Computed values

compound	space group	system	functional	remark	result
amorphous oxide of In and Ga in the atomic ratio 1:5	-	Ga atom (with a share of the trapped electrons; neighbours O at 1.87, 1.89 and 1.91 Å; nearest metal In at 2.74 Å; 1.62 Å from the defect) at an O vacancy (charge 0; the missing O was bonded to 1 In and 2 Ga; nearest metals Ga at 1.6 Å, Ga at 2.1 Å, In at 2.2 Å, Ga at 3.0 Å and Ga at 3.3 Å)	r2SCAN meta-GGA	not checked against measurements; a learned potential made the glass; with the core hole its sign may differ	initial-state contribution to the Ga 1s binding energy shift from the average over Ga atoms in the defect-free film 0.27 eV; ΔE$_B$(Ga 1s, initial state) with respect to the same site in the defect-free cell 0.16 eV
theta-Al$_2$O$_3$	-	complex of an oxygen-site vacancy and a nitrogen atom occupying an oxygen lattice site, charge 0, spin 1/2, on the O site with 3 Al at a mean 1.83 Å and the O site with 4 Al at a mean 1.93 Å, about Cs symmetry, nucleus: O with 3 Al at 1.76 to 1.88 Å, 3.19 Å from the atom with the most spin, mean of 2 alike	HSE06 hybrid DFT	this charge is never the stable one	atomic p spin population ρ$_p$ (PAW sphere) 0.011 electrons
interstitial Ni atom in Si-rich hydrogenated amorphous silicon nitride (a-SiN:H) containing 13 at.% H	-	ensemble mean over amorphous models, lowest-energy site in each	r²SCAN+rVV10 on r²SCAN geometries	not checked against measurements; the glass is a bond-switching model; inside a band	transition level ε(2+/1+) measured from the VBM -0.14 eV
bare RuAl(110) surface	-	ordered monolayer of the thiol C11H24S (R-SH → RS* + ½ H2, R = undecyl), 3.19 molecules/nm², 2 per cell	r²SCAN+rVV10 on rev-vdW-DF2 geometries	not checked against measurements; r2SCAN+rVV10's magnetism here may be an artefact	grafting energy per molecule from the vapour onto the ungrafted surface (favourable when negative) -3.08 eV; WF of the uncoated surface 4.82 eV
monoclinic HfO$_2$	P2$_1$/c	osmium atom occupying a hafnium lattice site, charge +3, spin 1/2, about C1 symmetry, nucleus: O with 1 Os at 2.16 Å, 3 Hf at 2.19 to 2.29 Å and 1 O at 2.47 Å, 2.16 Å from the atom with the most spin	PBEsol on HSE06 geometries	-	¹⁷O isotropic hyperfine coupling constant -1.92 MHz; ¹⁷O anisotropic hfi parameter (A∥ − a)/2 -3.71 MHz; nuclear quadrupole coupling constant of ¹⁷O -4.61 MHz; spin-up minus spin-down electron count in the atom's Voronoi cell 0.022 electrons
amorphous oxide of In and Ga in the atomic ratio 2:1	-	O atom (bonded to 2 In and 1 Ga; 2.88 Å from the defect) at interstitial H (charge -1; as H on metal; nearest metals In at 1.9 Å, In at 2.0 Å, In at 2.3 Å, Ga at 3.2 Å and In at 3.3 Å)	r2SCAN meta-GGA	not checked against measurements; a learned potential made the glass; usually not the lowest form at this charge; without the cell's charged background, about 0.2 eV higher per unit of positive charge; with the core hole its sign may differ	initial-state contribution to the O 1s binding energy shift from the average over O atoms in the defect-free film -0.35 eV; ΔE$_B$(O 1s, initial state) with respect to the same site in the defect-free cell -0.08 eV
amorphous oxide of In and Zn in the atomic ratio 1:5	-	O atom (bonded to 1 In and 3 Zn; 3.46 Å from the defect) at interstitial H (charge +1; as a hydroxyl; nearest metals Zn at 2.3 Å, Zn at 2.4 Å, Zn at 2.8 Å, Zn at 2.8 Å and Zn at 2.8 Å)	r2SCAN meta-GGA	such values missed their lab check; a learned potential made the glass	C_Q (e²qQ/h) of ¹⁷O 1.38 MHz; asymmetry η$_Q$ of the quadrupole coupling tensor 0.59
excess Mg atom in non-crystalline TaC	-	relaxation started from the biggest holes in the network, averaged over sites	PBEsol on r²SCAN geometries	not checked against measurements; a learned potential made the glass; an estimate, as the glass settled further at some sites; the glass settled further at some sites	solution energy relative to bulk Mg -0.77 eV
(10$\bar{1}$0) facet of LaCl$_3$	-	top La atom (originally bonded to 8 Cl) carrying 3 tfac (the surface has 3 Cl fewer; tfac = trifluoroacetylacetonate), lateral cell area of 1.96 nm²	r²SCAN+rVV10	-	q$_{Bader}$(La) 2.24 e; overall QTAIM (Bader) charge of the ligands -2.22 e; outward displacement of the La atom 0.32 Å; shortest bond length between the La atom and the surface 2.95 Å; number of unbroken bonds between the La atom and the surface 5
4H-SiC	P63mc	O on C's site next to a vacancy of C, on the hexagonal site of C and the quasi-cubic site of C, net spin 0 μB at charge +2 and 1 μB at charge +1	HSE06 hybrid DFT	such barriers missed their lab check, and real ones can be far lower	non-radiative electron-capture barrier by Marcus theory, starting from charge state +2 0.72 eV; classical hole trapping barrier from configuration-coordinate potential energy curves, defect charge +1 before capture 0.35 eV; Marcus barrier height for hole trapping at the defect with charge +1 0.23 eV
initially clean anatase TiO$_2$(001) after substitution of 3.1 O atoms per nm², each by 2 Br	-	lateral cell area of 1.28 nm²	r²SCAN+rVV10	a rebuilt layer, which a real surface needn't reach; the starting surface has a lower form	highest occupied state of the slab's upper half relative to the vacuum level -7.56 eV; conduction band minimum of the slab's upper half relative to vacuum -5.64 eV
CH$_3$NC(CH)N* → CH$_3$NCCH* + N* on Al/Cu-terminated θ-CuAl$_2$(101)	-	-	r²SCAN+rVV10//rev-vdW-DF2	not checked against measurements; the surface itself rearranges	reaction energy with each species adsorbed separately 0.51 eV
ZrN	Fm$\bar{3}$m	vacancy-mediated migration of magnesium, substitutional on the Zr site, paired with V_Zr	optB86b-vdW on r²SCAN geometries	not checked against measurements; activation energies built on it missed their lab check	activation energy for migration in three dimensions 4.18 eV; highest saddle-point energy for solute jumps, relative to the most stable solute–vacancy pair 2.30 eV
bare GaAs(110)	-	recoil ejection of As from the surface, kick 50° from the outward normal at a random open azimuth to the As atom, which has 3 As-Ga bonds to the surface and is outermost, 1.35 nm² cell at 0 K, one trajectory after a recoil of 10.06 eV	r²SCAN molecular dynamics	-	outward z-displacement of As at time 139.68 fs 3.50 Å; outward z-displacement of As at time 175.7 fs 4.03 Å
ZrO$_2$ in the tetragonal P42/nmc phase with 12.5% lanthanum and 6.25% molybdenum substitution on the cation sublattice	-	0 GPa, Zr$_{26}$La$_4$Mo$_2$O$_{64}$ quasirandom supercell, single configuration	r2SCAN meta-GGA	the same calculation in r2SCAN+rVV10 missed its lab check; the tetragonal cell is distorted, and is tetragonal only on average	energy relative to the polar orthorhombic Pca2_1 phase -34.2 meV per formula unit
Si-O bond of Si(OH)$_2$-O in the Si(OH)$_2$O(SiH$_2$O)$_4$ ring broken by aqueous H$_2$PO$_4$⁻, as a cluster model of SiO$_2$	-	3 additional explicit water molecules, 1 M etchant, associative pathway, not the lowest path found	r²SCAN-D4/SMD//B3LYP-D4	this method missed its lab check	Δ‡G at 25 °C (greatest increase from the reactants or any preceding local minimum) 53.9 kJ mol⁻¹
Mo(110) bearing 0.5 ML O at threefold hollow sites in a (2×1) arrangement	-	band of the bend of NH bonded to two Mo and N (the higher in wavenumber of 2 such; one mode per cell) at the reacting site after the step N2H4 → NHNH2* + H* (N2H4 dissociates at a bond to H), lateral cell size 1.1 nm²	GGA-PBEsol	such values missed their lab check in r2SCAN+rVV10; the product may have lower forms	harmonic vibrational frequency 1308 cm^-1
gas-phase dissociation ZnMe2(NCMe) → ZnMe(NCMe) + CH3	-	NCMe: acetonitrile	CCSD(T)//ωB97X-D3(BJ)	not checked against measurements	BDE at 0 K 3.20 eV
RuSi	Pm$\bar{3}$m	nickel atom occupying a silicon lattice site	r2SCAN meta-GGA	not checked against measurements; may not be converged with the cell's size	Ni impurity formation energy, referenced to bulk Ni and bulk Si 0.76 eV
dimerized Ge(100)-(2×1) slab with one Ge–OH and one Ge–H bond per dimer (all Ge–OH on the same side of the row)	-	band of the Ge-O stretch of OH bonded to Ge (3 modes per cell) at the reacting site before the step O-H* + MoO2Cl2 → O-MoO2Cl* + HCl, lateral cell size 1.3 nm²	GGA-PBEsol	-	mean harmonic wavenumber weighted by IR intensity 638 cm^-1
Zn/Sn co-doped rocksalt GaN with 12.5% Zn and 12.5% Sn on the cation sites	-	0 GPa, Ga$_{36}$Zn$_6$Sn$_6$N$_{48}$ quasirandom supercell, single configuration	r²SCAN+rVV10	-	effective coordination number around Ga 5.9; average bond length of Ga 2.116 Å; effective coordination number around Sn 6.0; average bond length of Sn 2.161 Å; effective coordination number around Zn 5.8; average bond length of Zn 2.201 Å
wet-etch step in which aqueous HF$_2$⁻ breaks the Si-Ge bond of the SiGe cluster model SiH$_2$(GeH$_3$)-GeH$_3$	-	4 additional explicit water molecules, 1 M etchant, associative mechanism	ωB97M-V/C-PCM//B3LYP-D4	this method missed its lab check; ωB97M-V's barriers for Ge and SiGe are far above those from measured etch rates	Δ‡G at 25 °C (greatest increase from the reactants or any preceding local minimum) 83.2 kJ mol⁻¹; common logarithm of the transition-state theory (TST) rate per bond per second in 1 molar etchant at 25 °C -1.8
gaseous TeMePh	-	name: methyl(phenyl)tellurium	B2GP-PLYP-D3(BJ)//ωB97X-D3(BJ)	not checked against measurements	ionization energy without geometry relaxation 7.44 eV; first adiabatic ionization energy 7.42 eV
polar orthorhombic (Pca21) ZrO$_2$	-	0% biaxial strain relative to the polar phase's (101) plane, lowest-energy orientation for this phase	r²SCAN+rVV10	not checked against measurements	theoretical bandgap energy 4.40 eV
gaseous AlCl2(NEt2)	-	name: dichloro(diethylamido)aluminium	G0W0@ωB97X-D3(BJ)//ωB97X-D3(BJ)	not checked against measurements	IE of occupied level 8, numbered from the top with degenerate levels merged 13.2 eV; IE of occupied level 9, numbered from the top with degenerate levels merged 13.5 eV; IE of occupied level 10, numbered from the top with degenerate levels merged 13.7 eV; IE of occupied level 11, numbered from the top with degenerate levels merged 14.3 eV; IE of occupied level 12, numbered from the top with degenerate levels merged 14.4 eV; IE of occupied level 13, numbered from the top with degenerate levels merged 15.0 eV
non-crystalline In–Ga–Zn oxide with [In]:[Ga]:[Zn] = 1:4:1	-	O atom (bonded to 1 In, 1 Ga and 1 Zn; 3.86 Å from the defect) at an O vacancy holding one H (charge +1; as H on metal; the missing O was bonded to 1 In and 2 Ga; nearest metals Ga at 2.0 Å, In at 2.1 Å, Ga at 2.2 Å, Ga at 3.1 Å and In at 3.6 Å)	r2SCAN meta-GGA	such values missed their lab check; a learned potential made the glass	C_Q (e²qQ/h) of ¹⁷O 5.04 MHz; asymmetry η$_Q$ of the quadrupole coupling tensor 0.66
amorphous Ga-Zn oxide (Ga:Zn = 5:1)	-	Ga atom (bonded to 4 O; 2.88 Å from the defect) at interstitial H (charge -1; as H on metal; nearest metals Ga at 1.6 Å, Ga at 1.6 Å, Ga at 2.9 Å, Ga at 3.0 Å and Ga at 3.3 Å)	LAK on r²SCAN geometries	such values missed their lab check; a learned potential made the glass; usually not the lowest form at this charge; the sign means little, as η is near 1	C_Q (e²qQ/h) of ⁷¹Ga 14.6 MHz
wurtzite GaN	P63mc	P on N's site next to interstitial F, net spin 0 μB at charge +3 and 1 μB at charge +2, in a metastable form at charge +2	r2SCAN meta-GGA	it has rearranged away from the named sites; one charge is never the lowest (negative U); from an extrapolated curve; such values missed their lab check	reorganization energy in charge state +2, from the optimized geometry of charge state +3 0.94 eV; Huang–Rhys S of the final charge state +2 after a vertical transition at the geometry of charge state +3 37
bixbyite In$_2$O$_3$	Ia$\bar{3}$	silver atom occupying an indium lattice site, 6-fold O-coordinated In site, mean distance 2.18 Å, total magnetic moment 0 μB for q = +2 and 1 μB for q = +1	HISS	a lower electronic state was found; the host also self-traps holes; such barriers missed their lab check, and real ones can be far lower	classical hole trapping barrier from configuration-coordinate potential energy curves, defect charge +1 before capture 0.03 eV; Marcus barrier height for hole trapping at the defect with charge +1 0.03 eV
amorphous Ga$_2$O$_3$	-	H atom (neighbours Ga at 1.56 Å (which has 2 O); nearest O at 2.41 and 2.59 Å) at an O vacancy with one H 2.1 Å away (charge 0; as H on metal; the missing O was bonded to 3 Ga; the metals nearest to the vacant site are Ga at 1.1 Å, Ga at 1.8 Å, Ga at 3.0 Å, Ga at 3.5 Å and Ga at 3.7 Å)	LAK on r²SCAN geometries	not checked against measurements; a learned potential made the glass; this form is never the stable one in HSE06	Fermi contact term of the ¹H hyperfine interaction 303 MHz; weakest principal hyperfine coupling to the hydrogen-1 nucleus 300 MHz; principal hyperfine parameter A$_{ii}$ of ¹H (second largest in magnitude) 304 MHz; strongest principal hyperfine coupling to the hydrogen-1 nucleus 306 MHz
amorphous SiO2 with 4.1 OH per nm²	-	loss peak (mostly the O-H stretch of hydrogen-bonded OH bonded to Si; the higher in wavenumber of 2 such) in the infrared difference spectrum (after less before, reacting groups only, field normal to the surface, 20 cm-1 line width) of the step O-H* + SiMe3Cl → O-SiMe3* + HCl, 1.5 nm² cell	r²SCAN+rVV10	such values missed their lab check in r2SCAN+rVV10; one small patch, and a learned potential made the glass; the product may have lower forms	harmonic vibrational frequency 3676 cm^-1
HfO$_2$ in the tetragonal P42/nmc phase with 3.12% strontium and 3.12% tungsten substitution on the cation sublattice	-	0 GPa, Hf$_{30}$SrWO$_{64}$ quasirandom supercell, single configuration	r²SCAN+rVV10	not checked against measurements; the tetragonal cell is distorted, and is tetragonal only on average	average ion-clamped dielectric constant ε$_∞$ 4.77